Simulation summary

## tetragonal MnFe2Cd [P4/mmm, no. 123]
PBEsol+DMFT results
largest long-lived d-shell local moment in the paramagnetic state: 3.511 μB
largest instantaneous d-shell magnetic moment: 3.656 μB